Simulation summary

r²SCAN+rVV10 predicts that Cs3Np3ZrS8 (R-3m) has a V_zz(Cs) of -15.5 ×10²¹ V/m², a cesium electric field gradient (EFG) asymmetry parameter of 0.35, a magnitude of C_Q(Cs) of 1.28 MHz, a highest Cs NQR frequency of 0.271 MHz, a V_zz(Zr) of 1.04 ×10²¹ V/m² and a zirconium electric field gradient (EFG) asymmetry parameter of 0.00. r²SCAN gives NaInOSe (Pmc21) a mean Na Bader volume of 10.0 Å3, a mean In Bader volume of 18.2 Å3, a mean O Bader volume of 20.0 Å3 and a mean Se Bader volume of 42.6 Å3. r²SCAN predicts that Hf3Pd2Al7 (R-3m) (remark: metallic, and in good metals electrons carry most of the heat) has a B/G ratio of 1.53, a P-wave velocity V_P of 5.76 km s⁻¹, a transverse sound velocity of 3.41 km s⁻¹, an average sound velocity of 3.77 km s⁻¹, a Debye temperature θ_D of 441 K and a κ_min of 1.1 W m-1 K-1. r²SCAN gives PbHgF6 (R-3) an atomic volume of 16 Å³/atom. r²SCAN+U gives RbFeIrO6 (C2) a magnetization M of 0.2 Bohr magnetons per atom. r²SCAN gives Mg2Ag3Sn2 (Immm) a reflectance dip wavelength of 570 nm and a dip reflectivity R_dip of 55 %. r²SCAN predicts that Zr2CrZn (P4/mmm) has a Zr 4d contribution to N(E_F) in states per eV per Zr atom of 0.65, a Cr 3d contribution to N(E_F) in states per eV per Cr atom of 0.70 and a Zn 3d contribution to N(E_F) in states per eV per Zn atom of 0.012. r²SCAN gives YbRhIn4 (Pmma) an electron occupation of the 5s subshell per indium atom of 1.0, an E_F-referenced center of mass of the occupied In 5s partial DOS of -5.90 eV, an electron occupation of the 5p subshell per indium atom of 2.0 and an E_F-referenced center of mass of the occupied In 5p partial DOS of -3.25 eV.